Relaxed structures from a DFT study of these cases, among others:
- the reaction 1/2 O2(g) → O(surface) on Ge(100)-(2×1), with one H on each dimer atom, after adsorbing 0.8 O per nm²
- the reaction O(g) → O(surface) on Ge(100)-(2×1), with one H on each dimer atom, after adsorbing 0.8 O per nm²
- the reaction H2O(g) → O(surface) + H2(g) on Ge(100)-(2×1), with one H on each dimer atom, after adsorbing 0.8 O per nm²
- the removal of one surface atom as Ge(g) on Ge(100)-(2×1), with one H on each dimer atom, after adsorbing 0.8 O per nm²
- the removal of one surface atom as GeO(g) on Ge(100)-(2×1), with one H on each dimer atom, after adsorbing 0.8 O per nm²
- the reaction 1/2 O2(g) → O(surface) on Ge(100)-(2×1), with one H on each dimer atom, after adsorbing 1.6 O per nm²
- the reaction O(g) → O(surface) on Ge(100)-(2×1), with one H on each dimer atom, after adsorbing 1.6 O per nm²
- the reaction H2O(g) → O(surface) + H2(g) on Ge(100)-(2×1), with one H on each dimer atom, after adsorbing 1.6 O per nm²

They can include metastable forms and reference structures, such as a clean host or a free molecule. Learned potentials proposed many of the starting structures, and made any amorphous part.

The surface at one coverage (Ge56H24O), relaxed in r2SCAN+rVV10 with the first 32 atoms held:
81
Lattice="11.3135 0 0 0 11.3135 0 0 0 30" pbc="T T F"
H 3.677 0.849 2.007
H 9.331 0.846 2
H 4.808 1.98 2.007
H 10.467 1.982 2
H 0.846 3.674 2
H 6.505 3.677 2.007
H 1.982 4.811 2
H 7.637 4.808 2.007
H 3.674 6.503 2
H 9.334 6.505 2.007
H 4.811 7.639 2
H 10.465 7.637 2.007
H 0.849 9.334 2.007
H 6.503 9.331 2
H 1.98 10.465 2.007
H 7.639 10.467 2
Ge 2.828 0 2.937
Ge 8.485 0 2.937
Ge 0 2.828 2.937
Ge 5.657 2.828 2.937
Ge 2.828 5.657 2.937
Ge 8.485 5.657 2.937
Ge 0 8.485 2.937
Ge 5.657 8.485 2.937
Ge 1.414 1.414 4.352
Ge 7.071 1.414 4.352
Ge 4.243 4.243 4.352
Ge 9.899 4.243 4.352
Ge 1.414 7.071 4.352
Ge 7.071 7.071 4.352
Ge 4.243 9.899 4.352
Ge 9.899 9.899 4.352
Ge 11.29 0.023 5.757
Ge 8.507 2.807 5.757
Ge 2.808 2.85 5.755
Ge 0.021 5.635 5.756
Ge 5.633 5.68 5.758
Ge 2.85 8.463 5.757
Ge 8.463 8.505 5.756
Ge 5.679 11.293 5.756
Ge 4.244 1.416 7.079
Ge 7.07 4.243 7.079
Ge 9.898 7.069 7.08
Ge 1.414 9.9 7.078
Ge 1.417 4.244 7.247
Ge 7.071 9.898 7.248
Ge 9.9 1.417 7.253
Ge 4.242 7.073 7.254
Ge 2.827 0.003 8.436
Ge 5.655 2.832 8.441
Ge 8.48 5.657 8.442
Ge 11.31 8.488 8.436
Ge 0.007 2.831 8.705
Ge 2.824 5.658 8.709
Ge 5.655 8.492 8.71
Ge 8.485 11.31 8.705
Ge 1.498 1.333 9.994
Ge 6.978 1.478 9.992
Ge 4.32 4.164 9.999
Ge 9.834 4.331 9.993
Ge 7.149 6.996 9.997
Ge 1.332 7.162 9.993
Ge 9.983 9.82 9.995
Ge 4.157 9.988 9.994
Ge 7.942 3.356 11.221
Ge 5.117 0.531 11.263
Ge 3.357 2.3 11.258
Ge 6.175 5.142 11.256
Ge 10.782 6.202 11.251
Ge 9.012 7.96 11.254
Ge 2.294 9.024 11.252
Ge 0.529 10.788 11.256
H 5.497 0.146 12.701
H 2.972 2.677 12.698
H 5.812 5.505 12.707
H 11.159 5.821 12.695
H 8.639 8.333 12.699
H 2.672 8.644 12.694
H 0.153 11.163 12.698
O 8.34 2.777 12.878
H 8.716 3.477 13.421

The surface at one coverage (Ge56H24O2), relaxed in r2SCAN+rVV10 with the first 32 atoms held:
82
Lattice="11.3135 0 0 0 11.3135 0 0 0 30" pbc="T T F"
H 3.677 0.849 2.007
H 9.331 0.846 2
H 4.808 1.98 2.007
H 10.467 1.982 2
H 0.846 3.674 2
H 6.505 3.677 2.007
H 1.982 4.811 2
H 7.637 4.808 2.007
H 3.674 6.503 2
H 9.334 6.505 2.007
H 4.811 7.639 2
H 10.465 7.637 2.007
H 0.849 9.334 2.007
H 6.503 9.331 2
H 1.98 10.465 2.007
H 7.639 10.467 2
Ge 2.828 0 2.937
Ge 8.485 0 2.937
Ge 0 2.828 2.937
Ge 5.657 2.828 2.937
Ge 2.828 5.657 2.937
Ge 8.485 5.657 2.937
Ge 0 8.485 2.937
Ge 5.657 8.485 2.937
Ge 1.414 1.414 4.352
Ge 7.071 1.414 4.352
Ge 4.243 4.243 4.352
Ge 9.899 4.243 4.352
Ge 1.414 7.071 4.352
Ge 7.071 7.071 4.352
Ge 4.243 9.899 4.352
Ge 9.899 9.899 4.352
Ge 11.291 0.023 5.757
Ge 2.816 2.848 5.754
Ge 8.509 2.805 5.758
Ge 0.012 5.639 5.757
Ge 5.631 5.682 5.758
Ge 2.85 8.464 5.756
Ge 8.466 8.498 5.754
Ge 5.675 11.302 5.757
Ge 4.255 1.43 7.1
Ge 7.071 4.244 7.076
Ge 9.884 7.06 7.1
Ge 1.414 9.901 7.077
Ge 1.416 4.243 7.226
Ge 7.072 9.898 7.226
Ge 9.9 1.414 7.255
Ge 4.241 7.074 7.255
Ge 2.829 0.005 8.436
Ge 11.31 8.486 8.436
Ge 5.677 2.853 8.47
Ge 8.462 5.637 8.47
Ge 0.023 2.832 8.691
Ge 2.811 5.655 8.694
Ge 5.66 8.504 8.694
Ge 8.482 11.292 8.691
Ge 1.498 1.33 9.994
Ge 6.98 1.445 9.989
Ge 4.292 4.167 9.997
Ge 9.871 4.336 9.989
Ge 7.149 7.024 9.997
Ge 1.331 7.161 9.99
Ge 9.985 9.818 9.994
Ge 4.156 9.986 9.989
Ge 2.293 9.023 11.246
Ge 5.109 0.525 11.264
Ge 3.353 2.293 11.261
Ge 8.214 3.102 11.299
Ge 10.791 6.208 11.264
Ge 9.023 7.964 11.261
Ge 0.527 10.789 11.256
Ge 5.902 5.414 11.352
O 7.071 4.246 12.063
H 5.265 6.052 12.599
H 5.493 0.148 12.703
O 8.978 2.338 12.719
H 2.975 2.672 12.702
H 11.168 5.824 12.703
H 8.643 8.341 12.702
H 2.677 8.64 12.686
H 0.154 11.161 12.698
H 8.602 2.713 13.523

The surface at one coverage (Ge56H24O4), relaxed in r2SCAN+rVV10 with the first 32 atoms held:
84
Lattice="11.3135 0 0 0 11.3135 0 0 0 30" pbc="T T F"
H 3.677 0.849 2.007
H 9.331 0.846 2
H 4.808 1.98 2.007
H 10.467 1.982 2
H 0.846 3.674 2
H 6.505 3.677 2.007
H 1.982 4.811 2
H 7.637 4.808 2.007
H 3.674 6.503 2
H 9.334 6.505 2.007
H 4.811 7.639 2
H 10.465 7.637 2.007
H 0.849 9.334 2.007
H 6.503 9.331 2
H 1.98 10.465 2.007
H 7.639 10.467 2
Ge 2.828 0 2.937
Ge 8.485 0 2.937
Ge 0 2.828 2.937
Ge 5.657 2.828 2.937
Ge 2.828 5.657 2.937
Ge 8.485 5.657 2.937
Ge 0 8.485 2.937
Ge 5.657 8.485 2.937
Ge 1.414 1.414 4.352
Ge 7.071 1.414 4.352
Ge 4.243 4.243 4.352
Ge 9.899 4.243 4.352
Ge 1.414 7.071 4.352
Ge 7.071 7.071 4.352
Ge 4.243 9.899 4.352
Ge 9.899 9.899 4.352
Ge 11.294 0.01 5.758
Ge 2.808 2.849 5.76
Ge 8.5 2.817 5.757
Ge 0.024 5.634 5.761
Ge 5.646 5.676 5.761
Ge 2.842 8.469 5.758
Ge 8.46 8.509 5.764
Ge 5.68 11.29 5.763
Ge 4.244 1.414 7.088
Ge 7.081 4.252 7.112
Ge 9.899 7.07 7.09
Ge 1.406 9.889 7.108
Ge 9.885 1.404 7.224
Ge 4.253 7.084 7.231
Ge 1.417 4.243 7.257
Ge 7.069 9.899 7.268
Ge 5.655 2.828 8.46
Ge 8.506 5.673 8.488
Ge 11.293 8.471 8.484
Ge 2.833 11.311 8.457
Ge 8.477 0.02 8.716
Ge 11.304 2.792 8.676
Ge 2.856 5.672 8.686
Ge 5.645 8.486 8.724
Ge 1.481 1.331 9.994
Ge 6.968 1.492 10.033
Ge 4.324 4.18 10.001
Ge 9.805 4.24 9.99
Ge 7.123 6.981 10.028
Ge 1.392 7.165 9.997
Ge 9.994 9.872 10.016
Ge 4.165 9.997 10.033
Ge 5.106 0.547 11.318
Ge 3.326 2.328 11.265
Ge 7.939 3.344 11.295
Ge 6.181 5.111 11.289
Ge 11.078 5.866 11.286
Ge 8.806 8.199 11.343
Ge 2.302 9.035 11.29
Ge 0.543 10.8 11.293
O 9.948 7.014 12.074
H 8.338 2.974 12.731
O 0.554 5 12.657
H 5.8 5.497 12.727
H 2.673 8.637 12.728
H 0.154 11.183 12.727
H 5.481 0.175 12.758
O 8.118 9.021 12.768
O 2.841 2.795 12.922
H 2.116 3.44 12.881
H 0.636 5.58 13.423
H 7.981 8.404 13.495

The surface at one coverage (Ge56H24O8), relaxed in r2SCAN+rVV10 with the first 32 atoms held:
88
Lattice="11.3135 0 0 0 11.3135 0 0 0 30" pbc="T T F"
H 3.677 0.849 2.007
H 9.331 0.846 2
H 4.808 1.98 2.007
H 10.467 1.982 2
H 0.846 3.674 2
H 6.505 3.677 2.007
H 1.982 4.811 2
H 7.637 4.808 2.007
H 3.674 6.503 2
H 9.334 6.505 2.007
H 4.811 7.639 2
H 10.465 7.637 2.007
H 0.849 9.334 2.007
H 6.503 9.331 2
H 1.98 10.465 2.007
H 7.639 10.467 2
Ge 2.828 0 2.937
Ge 8.485 0 2.937
Ge 0 2.828 2.937
Ge 5.657 2.828 2.937
Ge 2.828 5.657 2.937
Ge 8.485 5.657 2.937
Ge 0 8.485 2.937
Ge 5.657 8.485 2.937
Ge 1.414 1.414 4.352
Ge 7.071 1.414 4.352
Ge 4.243 4.243 4.352
Ge 9.899 4.243 4.352
Ge 1.414 7.071 4.352
Ge 7.071 7.071 4.352
Ge 4.243 9.899 4.352
Ge 9.899 9.899 4.352
Ge 11.309 0.005 5.756
Ge 2.815 2.848 5.76
Ge 8.494 2.819 5.76
Ge 0.014 5.637 5.765
Ge 5.645 5.669 5.755
Ge 2.834 8.48 5.761
Ge 8.465 8.498 5.76
Ge 5.676 11.3 5.765
Ge 4.252 1.428 7.113
Ge 7.066 4.247 7.125
Ge 9.886 7.061 7.113
Ge 1.413 9.901 7.14
Ge 9.904 1.408 7.199
Ge 1.42 4.243 7.239
Ge 4.243 7.072 7.204
Ge 7.072 9.895 7.237
Ge 2.849 0.025 8.504
Ge 5.643 2.848 8.517
Ge 8.473 5.663 8.519
Ge 11.281 8.472 8.501
Ge 0.011 2.79 8.655
Ge 2.845 5.675 8.667
Ge 5.645 8.467 8.667
Ge 8.517 11.308 8.656
Ge 1.455 1.332 10.03
Ge 7.025 1.443 9.957
Ge 4.289 4.22 10.03
Ge 9.856 4.255 9.966
Ge 7.104 7.023 10.025
Ge 1.394 7.166 9.998
Ge 4.146 9.903 10.005
Ge 9.976 9.867 10.033
Ge 5.374 0.248 11.293
Ge 8.21 3.064 11.318
Ge 11.043 5.922 11.278
Ge 2.278 9.026 11.31
Ge 0.521 10.793 11.314
Ge 3.072 2.579 11.391
Ge 5.913 5.408 11.412
Ge 8.739 8.244 11.392
O 4.261 1.416 12.035
O 9.93 7.077 12.037
O 7.098 4.235 12.068
O 8.905 2.151 12.679
O 0.385 5.08 12.733
H 5.291 6.034 12.666
H 2.682 8.62 12.734
O 6.138 10.793 12.726
H 1.728 3.867 12.8
H 7.386 9.508 12.799
H 0.149 11.166 12.751
O 2.444 3.211 12.906
O 8.091 8.839 12.911
H 6.446 0.152 13.347
H 9.432 2.709 13.263
H 0.329 5.656 13.505

The surface at one coverage (Ge56H24O16), relaxed in r2SCAN+rVV10 with the first 32 atoms held:
96
Lattice="11.3135 0 0 0 11.3135 0 0 0 30" pbc="T T F"
H 3.677 0.849 2.007
H 9.331 0.846 2
H 4.808 1.98 2.007
H 10.467 1.982 2
H 0.846 3.674 2
H 6.505 3.677 2.007
H 1.982 4.811 2
H 7.637 4.808 2.007
H 3.674 6.503 2
H 9.334 6.505 2.007
H 4.811 7.639 2
H 10.465 7.637 2.007
H 0.849 9.334 2.007
H 6.503 9.331 2
H 1.98 10.465 2.007
H 7.639 10.467 2
Ge 2.828 0 2.937
Ge 8.485 0 2.937
Ge 0 2.828 2.937
Ge 5.657 2.828 2.937
Ge 2.828 5.657 2.937
Ge 8.485 5.657 2.937
Ge 0 8.485 2.937
Ge 5.657 8.485 2.937
Ge 1.414 1.414 4.352
Ge 7.071 1.414 4.352
Ge 4.243 4.243 4.352
Ge 9.899 4.243 4.352
Ge 1.414 7.071 4.352
Ge 7.071 7.071 4.352
Ge 4.243 9.899 4.352
Ge 9.899 9.899 4.352
Ge 2.811 2.844 5.699
Ge 0.009 5.648 5.695
Ge 8.468 8.501 5.699
Ge 5.665 11.305 5.695
Ge 0 0.002 5.828
Ge 8.49 2.824 5.822
Ge 5.657 5.659 5.828
Ge 2.834 8.48 5.822
Ge 4.237 1.414 7.005
Ge 9.894 7.071 7.005
Ge 1.408 4.25 7.095
Ge 7.065 9.907 7.095
Ge 9.9 1.417 7.312
Ge 7.078 4.238 7.275
Ge 4.244 7.073 7.312
Ge 1.422 9.894 7.274
Ge 2.928 0.072 8.545
Ge 5.578 2.732 8.531
Ge 8.585 5.73 8.546
Ge 11.236 8.389 8.53
Ge 0.079 2.896 8.648
Ge 2.767 5.578 8.644
Ge 5.737 8.552 8.648
Ge 8.423 11.236 8.643
Ge 6.52 0.895 9.865
Ge 1.962 1.894 9.87
Ge 3.769 3.698 9.875
Ge 10.43 4.799 9.886
Ge 0.865 6.553 9.864
Ge 7.622 7.553 9.871
Ge 9.428 9.357 9.874
Ge 4.772 10.454 9.885
O 7.904 3.447 11.197
O 2.239 9.111 11.201
Ge 6.984 2.103 11.903
Ge 1.325 7.76 11.904
Ge 9.232 4.363 11.955
Ge 3.574 10.02 11.954
O 11.181 0.121 12.136
Ge 1.395 1.006 12.073
Ge 4.652 4.235 12.088
O 5.523 5.781 12.121
Ge 7.052 6.663 12.071
Ge 10.308 9.891 12.089
O 2.776 0.097 12.709
O 5.596 2.867 12.695
O 8.427 5.748 12.711
O 11.246 8.517 12.693
O 7.956 1.282 13.133
O 2.3 6.941 13.133
O 1.073 2.356 13.18
H 10.763 3.086 13.238
O 3.297 4.333 13.215
O 6.728 8.011 13.18
H 5.105 8.741 13.236
O 8.949 9.987 13.212
H 8.583 10.898 13.25
H 1.845 2.946 13.294
O 9.823 3.374 13.284
H 2.929 5.243 13.251
H 7.499 8.603 13.294
O 4.165 9.028 13.281
H 8.665 1.895 13.425
H 3.01 7.555 13.421

The surface at one coverage (Ge56H24O24), relaxed in r2SCAN+rVV10 with the first 32 atoms held:
104
Lattice="11.3135 0 0 0 11.3135 0 0 0 30" pbc="T T F"
H 3.677 0.849 2.007
H 9.331 0.846 2
H 4.808 1.98 2.007
H 10.467 1.982 2
H 0.846 3.674 2
H 6.505 3.677 2.007
H 1.982 4.811 2
H 7.637 4.808 2.007
H 3.674 6.503 2
H 9.334 6.505 2.007
H 4.811 7.639 2
H 10.465 7.637 2.007
H 0.849 9.334 2.007
H 6.503 9.331 2
H 1.98 10.465 2.007
H 7.639 10.467 2
Ge 2.828 0 2.937
Ge 8.485 0 2.937
Ge 0 2.828 2.937
Ge 5.657 2.828 2.937
Ge 2.828 5.657 2.937
Ge 8.485 5.657 2.937
Ge 0 8.485 2.937
Ge 5.657 8.485 2.937
Ge 1.414 1.414 4.352
Ge 7.071 1.414 4.352
Ge 4.243 4.243 4.352
Ge 9.899 4.243 4.352
Ge 1.414 7.071 4.352
Ge 7.071 7.071 4.352
Ge 4.243 9.899 4.352
Ge 9.899 9.899 4.352
Ge 5.654 0 5.724
Ge 2.837 2.83 5.708
Ge 0 5.659 5.723
Ge 8.483 8.477 5.707
Ge 8.482 2.831 5.775
Ge 5.646 5.667 5.83
Ge 2.83 8.484 5.786
Ge 0.013 11.301 5.82
Ge 4.237 1.428 7.1
Ge 1.445 4.252 7.082
Ge 9.886 7.076 7.098
Ge 7.061 9.868 7.082
Ge 9.884 1.429 7.218
Ge 7.087 4.226 7.243
Ge 4.21 7.104 7.283
Ge 1.446 9.868 7.269
Ge 0.042 2.899 8.53
Ge 8.414 11.271 8.53
Ge 2.929 0.018 8.607
Ge 5.632 2.771 8.597
Ge 2.725 5.658 8.637
Ge 8.543 5.681 8.596
Ge 11.295 8.384 8.607
Ge 5.656 8.588 8.637
Ge 6.612 0.911 9.863
Ge 1.669 1.684 9.876
Ge 3.973 3.993 9.912
Ge 10.402 4.702 9.863
Ge 7.322 7.34 9.912
Ge 9.63 9.644 9.875
Ge 0.872 6.558 9.995
Ge 4.756 10.441 9.995
O 2.837 2.814 10.608
O 8.499 8.477 10.609
O 0.874 1.035 11.297
O 7.533 1.471 11.276
O 9.838 3.783 11.275
O 10.282 10.437 11.295
O 4.627 4.755 11.356
O 6.562 6.68 11.354
Ge 1.405 7.452 12.223
O 2.834 8.479 12.204
Ge 3.861 9.908 12.223
O 3.066 0.028 12.872
Ge 1.47 0.744 12.915
Ge 7.151 1.854 12.937
Ge 9.459 4.163 12.938
O 11.286 8.247 12.874
Ge 10.57 9.842 12.914
O 5.543 2.532 12.983
Ge 4.916 4.161 12.974
O 8.783 5.771 12.989
Ge 7.153 6.397 12.975
O 1.736 6.157 13.384
O 5.155 9.579 13.384
O 8.398 2.916 13.556
H 0.912 5.676 13.616
H 5.637 10.402 13.616
H 2.893 4.888 13.732
O 6.053 5.261 13.719
H 6.423 8.42 13.729
O 0.317 10.996 13.678
H 2.281 2.74 13.83
H 8.573 9.033 13.828
O 7.015 0.384 13.867
O 1.455 2.205 13.864
H 0.154 3.471 13.882
O 3.431 4.076 13.881
O 10.931 4.297 13.866
O 7.236 7.883 13.878
O 9.108 9.859 13.861
H 7.84 11.16 13.883
